Simulation summary

silver aluminum selenide in P3m1, (11-20) slab, 3.7 Å slab by PBEsol => surface energy per unit area 0.08 J/m2